Computed values

Within HSE06 hybrid DFT, a pair made of strontium on the lanthanum site and fluorine on the oxygen site in A-type lanthanum oxide (charge +1, spin 1/2, on the O site with 6 La at a mean 2.73 Å, about C1 symmetry, nucleus: O with 4 La at 2.36 to 2.52 Å, 2.98 Å from the atom with the most spin) (remark: a lower, rearranged state exists) is found to have a p contribution to the site's PAW-sphere spin magnetisation of 0.045 electrons. A Zn atom (bonded to 4 O at 1.90 to 2.07 Å) in non-crystalline In–Ga–Zn oxide with [In]:[Ga]:[Zn] = 2:1:1 (defect-free, melt-quenched sample 8) was studied in r2SCAN meta-GGA (remark: such values missed their lab check; a learned potential made the glass), where its nuclear quadrupole coupling constant C_Q of ⁶⁷Zn equals 20.7 MHz and its asymmetry ηQ of the quadrupole coupling tensor equals 0.35. The etch step (*C)3Si• + XeF2(g) → (*C)3SiF + XeF(g) (the dangling bond taking F from XeF2) on 4H-SiC(0001) with a monolayer of H (one on each outermost Si atom) (computational cell spanning 0.98 nm² in the surface plane) was studied in HSE06-D3(BJ)//r2SCAN+rVV10 with a CCSD(T) cluster correction (remark: not checked against measurements; on the hexagonally stacked one of this polytype's two terraces), where its net energy change from isolated reactants to isolated products equals -4.18 eV, its reaction energy from separated reactants to adsorbed products equals -4.34 eV and its desorption energy of the gas-phase product equals 0.16 eV. Within DFT (PBEsol), Mg at the Σ7 (321) symmetric tilt boundary with a [-111] tilt axis in fcc copper (with 1.05 solute atoms per square nanometre) (remark: the same calculation in r2SCAN missed its lab check) is found to have a strongest-binding-site segregation energy, relative to the most stable site in bulk Cu (negative if bound) of -0.68 eV. Within DFT (PBEsol), the band of the antisymmetric C-H stretch of CH3 bonded to Si (6 modes per cell) at the reacting site after the step O-H* + SiMe3(NMe2) → O-SiMe3* + HNMe2 on α-quartz SiO2(10-10) with a vicinal silanol density of 7.6 nm⁻² (cell covering 1.3 square nanometres) (remark: such values missed their lab check in r2SCAN+rVV10; the product may have lower forms) is found to have an intensity-weighted mean harmonic frequency of 3040 cm⁻¹. Within r2SCAN meta-GGA, an O atom (bonded to 2 Ga and 1 Zn; 3.74 Å from the defect) at an O vacancy (charge 0; the missing O was bonded to 1 Ga and 2 Zn; nearest metals Ga at 1.4 Å, Zn at 1.5 Å, Zn at 1.8 Å, Ga at 3.3 Å and Ga at 3.4 Å) in amorphous Ga-Zn-O with Ga:Zn = 1:1 (remark: such values missed their lab check; a learned potential made the glass) is found to have an oxygen-17 quadrupolar coupling C_Q of 5.26 MHz and an asymmetry ηQ of the quadrupole coupling tensor of 0.33. Within r2SCAN meta-GGA, interstitial H near the interface of Al2O3 on As-terminated GaAs(001) (4.4 Å into the amorphous Al2O3 from interface 1, the upper As-terminated (001) face of GaAs against Al2O3, bonded to 1 O at charge +1, bonded to 1 Al at charge -1) (remark: one site in one model; one charge is only metastable; its depth differs with its charge; the same calculation in HSE06 missed its lab check) is found to have a +1/-1 CTL relative to the GaAs VBM of -0.11 eV. Within r2SCAN ΔSCF on r2SCAN+rVV10 geometries, a W atom (in C8H18N2W; bonded to 2 N, and to 2 O of the surface) of the adsorbed product of the step O-H* + O-W(NtBu)2(NMe2)* → (O)2W(NtBu)2* + HNMe2 (earlier: W(NtBu)2(NMe2)2 binds at O-H and loses NMe2 as HNMe2) on amorphous InGaZnO4 with 6.9 OH groups/nm² (adsorbate coverage of 0.86 per nm²) (remark: not checked against measurements; one small patch, and a learned potential made the glass; the surface is metastable, as it has a lower form; the product may have lower forms; less sure for a transition metal in a compound) is found to have a core-level W 4f7/2 binding-energy shift (relative to W bonded to 4 N in gaseous W(NtBu)2(NMe2)2) of 0.47 eV, an initial-state part of the W 4f7/2 shift (relative to W bonded to 4 N in gaseous W(NtBu)2(NMe2)2) of 1.14 eV and a final-state (screening) part of the W 4f7/2 shift (relative to W bonded to 4 N in gaseous W(NtBu)2(NMe2)2) of -0.67 eV.